formula & space group & functional & result \\
\hline
Li2TcF6 & P-31m, No. 162 & HSE06 & calculated minimum direct energy gap 4.49 eV \\
VCrZn4 & F-43m, No. 216 & r2SCAN & average QTAIM atomic volume of V 13.3 Å^3; average QTAIM atomic volume of Cr 14.1 Å^3; average QTAIM atomic volume of Zn 14.3 Å^3 \\
Sr3LaMn2W2O12 & P1, No. 1 & r²SCAN+U & E_f -2.83 eV/atom \\
PdPt2Sn6 & P-3m1 & r2SCAN & real part of the dielectric constant at a wavelength of 633 nm 0.89; imaginary part of the relative permittivity at 633 nm 31 \\